{"compound": "amorphous HfO2 with 6.7×10¹⁴ OH/cm²", "system": "reaction [C4H9S]* + ZnEt2 → Et* + [C4H9S]ZnEt (ZnEt2 = diethylzinc) at a full inhibitor layer of butanethiol (bound by BuSH + OH* → C4H9S* + H2O; 3.3 per nm²), 1.19 nm² slab cell, gas phase at 10 Pa", "method": "transition-state theory on r²SCAN+rVV10", "remark": "not checked against measurements; from a constrained structure, not a true saddle; in the adsorbed product the ligand only bridges to the surface; one patch of a glass that a learned potential made; the constraint may raise the top; with estimated vibrations", "log10 of the net rate per site in s⁻¹ at 150 °C, for this reaction in the absence of competing ones": -5.0, "log10 of the net rate per site in s⁻¹ at 250 °C, for this reaction in the absence of competing ones": -3.1, "log10 of the net rate per site in s⁻¹ at 350 °C, for this reaction in the absence of competing ones": -1.9}
{"compound": "bare (100) face of TiN", "system": "reaction RuCpEt(CO)2 → Ru(C5H5)Et(CO)* + CO* (RuCpEt(CO)2 = dicarbonyl(cyclopentadienyl)(ethyl)ruthenium) at a full inhibitor layer of butanethiol (bound by BuSH → C4H9S* + ½ H2; 5.6 per nm²), less one molecule per cell,, 1.78 nm² supercell", "method": "rev-vdW-DF2//r²SCAN+rVV10", "remark": "not checked against measurements; the inhibitors move aside, over an unknown barrier; the reference layer relaxed to a lower form", "reaction energy with the products still adsorbed, referenced to the separated reactants [eV]": 1.98}
{"compound": "methylated amorphous SiO2 (a model of SiOCH), with 2.8 Si-CH3 and 1.4 OH per nm², carrying the product of O-H* + Ru(dmpd)2 → O-Ru(dmpd)* + Hdmpd", "system": "reaction Ru(dmpd)* + H2 → RuH* + Hdmpd, 1.45 nm² slab cell, gas phase at 10 Pa", "method": "transition-state theory on rev-vdW-DF2//r²SCAN+rVV10", "remark": "not checked against measurements; a spin crossing wasn't calculated; one patch of a glass that a learned potential made; the precursor's own reaction is doubtful; the slab may have a lower form", "Arrhenius parameter Ea for the rate constant from the adsorbed state at 250 °C [eV]": 0.26, "decadic logarithm of the rate coefficient in s⁻¹ for reaction out of the adsorbed state at 250 °C": 10.1, "log10(k_rev/s⁻¹) at 250 °C": 12.4, "base-10 logarithm of the per-site forward rate in s⁻¹ at 250 °C, assuming no reverse reaction": 3.1}
{"compound": "bare W(110)", "system": "reaction [C8H17S]* + HfCp(NMe2)3 → NMe2* + [C8H17S]Hf(C5H5)(NMe2)2 (HfCp(NMe2)3 = (cyclopentadienyl)tris(dimethylamido)hafnium) at a full inhibitor layer of 1-octanethiol (bound by OctSH → C8H17S* + ½ H2; 6.1 per nm²), less one molecule per cell,, 1.48 nm² cell, gas at 10 Pa", "method": "transition-state theory on optB88-vdW//r²SCAN+rVV10", "remark": "not checked against measurements; an inhibitor lifts off the surface, over an unknown barrier; from a constrained structure, not a true saddle; the final products' energy is unknown; with estimated vibrations", "log10 of the net rate per site in s⁻¹ at 150 °C, for this reaction in the absence of competing ones": -76.5, "log10 of the net rate per site in s⁻¹ at 250 °C, for this reaction in the absence of competing ones": -63.3, "log10 of the net rate per site in s⁻¹ at 350 °C, for this reaction in the absence of competing ones": -54.2}
{"compound": "(2×2) oxygen-covered Ru(0001) surface (¼ ML in threefold hcp sites)", "system": "reaction Ru(EtCp)2 → C14H17Ru* + H* (by C-H scission, with the H going to the surface's O; Ru(EtCp)2 = bis(ethylcyclopentadienyl)ruthenium) at a full inhibitor layer of aniline (bound by aniline → C6H6N* + ½ H2; 4.0 per nm²), less one molecule per cell,, 1.76 nm² slab cell, gas phase at 10 Pa", "method": "transition-state theory on r²SCAN+rVV10", "remark": "not checked against measurements; an unconfirmed saddle; with estimated vibrations", "log10 of the first-order pre-exponential factor for reaction of the adsorbed species in s⁻¹ at 250 °C": 13.5, "decadic logarithm of the rate coefficient in s⁻¹ for reaction out of the adsorbed state at 250 °C": 4.4}
{"compound": "clean copper (111) surface", "system": "reaction C6H9* + H2O → BuCCH + OH* at a full inhibitor layer of 1-hexyne (bound by BuCCH → C6H9* + ½ H2; 6.1 per nm²), 1.48 nm² supercell", "method": "rev-vdW-DF2//r²SCAN+rVV10", "remark": "r2SCAN+rVV10 missed its lab check on layers' densities and losses; includes a rearrangement of the surface", "activation barrier from the adsorbed state [eV]": 0.79}